First-principles data

PBEsol run on YRh2B2C (I4/mmm, tetragonal), (1 0 0) surface plane, 3.7 Å thick finished: vacuum work function = 4.3 eV
r²SCAN run on Al, (10-11) slab, ca. 11 Å thick, outermost aluminum exchanged for indium finished: vacuum work function = 4.0 eV
r²SCAN+SOC run on MnCo (Pmma, orthorhombic), (1 0 0) surface plane, 5.8 Å thick (remark: doubtful) finished: vacuum work function = 4.8 eV
HSE06 run on V2W5, (001) slab, t_film ≈ 14 Å, surface ∥ parent {310}_cubic, outermost W → Mo finished: vacuum work function = 3.7 eV
HSE12s run on Co4PtNi8 (C2/m), (100) surface, 3.9 Å film (remark: doubtful: the cells may be in different spin or electronic states, so their differences needn't come from the stated change) finished: vacuum work function = 3.7 eV
PBEsol run on Fe3Ge (Fm-3m, cubic), (1 1 0) surface plane, 8.0 Å thick finished: vacuum work function = 4.8 eV
HSE06 run on TiV3 (P4/nmm, tetragonal), (1 0 0) surface plane, 7.5 Å thick finished: vacuum work function = 3.4 eV
WC run on Co4PdNi (P-6m2, hexagonal), (11-20) surface plane, 3.8 Å thick finished: vacuum work function = 4.3 eV
PBEsol run on HfZrRuCo (F-43m, cubic), (1 1 0) surface plane, 9.0 Å thick finished: vacuum work function = 4.2 eV
r²SCAN run on V2WMo2 (R-3m, rhombohedral), (10-11) surface plane, 7.2 Å thick finished: vacuum work function = 3.6 eV
vdW-DF3-opt1 run on NbSn2S6, 2D sheet finished: vacuum work function = 5.8 eV
PBEsol run on Si4C (R-3m, rhombohedral), (11-20) surface plane, 5.2 Å thick finished: vacuum work function = 4.8 eV
r²SCAN run on Ag3SF2 (Immm, orthorhombic), (0 1 0) surface plane, 4.9 Å thick (remark: doubtful) finished: vacuum work function = 5.3 eV
PBEsol run on CoPd3Ni4 (I4/mmm), (100) surface, 5.5 Å film finished: vacuum work function = 5.0 eV
TM run on Mg8In3 (C2/m), (100) surface, 4.8 Å film finished: vacuum work function = 3.7 eV
HSE12 run on Ba2Sr3Pd (Immm, orthorhombic), (0 1 0) surface plane, 11.9 Å thick finished: vacuum work function = 2.5 eV
r²SCAN run on W6Mo (I4/mmm), (101) surface, 9.4 Å film finished: vacuum work function = 4.0 eV
HSE12s run on Sc4PdIn3, (110) slab, around 9 Å in thickness, indices relative to the ordered structure's axes finished: vacuum work function = 3.8 eV
r²SCAN run on CaPd3Au2 (R-3m, rhombohedral), (0001) surface plane, 14.0 Å thick finished: vacuum work function = 3.7 eV
HSE12s run on BaSr2In3 (P4/mmm, tetragonal), (1 0 1) surface plane, 7.7 Å thick finished: vacuum work function = 2.9 eV
SCAN+rVV10 run on InAu3Sn3 (R-3, rhombohedral), (10-11) surface plane, 13.1 Å thick finished: vacuum work function = 4.5 eV
r²SCAN run on W4Mo4Cr (Fmmm), (010) surface, 14.0 Å film finished: vacuum work function = 4.3 eV
r²SCAN run on ordered ZrSb0.5As0.25P0.25 (P-3m1, trigonal), (11-20) surface plane, 3.8 Å thick finished: vacuum work function = 4.6 eV
BEEF-vdW run on Hg2NbF6 (P-31m), (10-10) surface, 17.3 Å film (remark: doubtful) finished: vacuum work function = 6.6 eV
r²SCAN+SOC run on Ba2AgCu (R3m, rhombohedral), (11-20) surface plane, 4.6 Å thick finished: vacuum work function = 2.6 eV
r²SCAN run on MgPd2Ag6 (C2/m, monoclinic), (0 0 1) surface plane, 12.0 Å thick (remark: doubtful) finished: vacuum work function = 4.4 eV
r²SCAN run on LaGa3 (C2/m, monoclinic), (0 0 1) surface plane, 6.9 Å thick finished: vacuum work function = 4.0 eV
MS-PBEl run on ordered W0.5Mo0.5Si (P4mm, tetragonal), (1 1 0) surface plane, 8.9 Å thick finished: vacuum work function = 4.4 eV
r²SCAN run on Hf3Fe2In (P4/mmm, tetragonal), (1 0 1) surface plane, 11.7 Å thick finished: vacuum work function = 3.7 eV
r²SCAN+SOC run on LaAg2Zn2 (I4/mmm, tetragonal), (1 0 0) surface plane, 4.3 Å thick finished: vacuum work function = 3.7 eV
r²SCAN run on Hf3Zr2Mn (Cmmm, orthorhombic), (1 0 0) surface plane, 7.3 Å thick finished: vacuum work function = 4.2 eV
WC run on Tl2CrF6 (P-3m1, trigonal), (10-11) surface plane, 10.4 Å thick finished: vacuum work function = 6.2 eV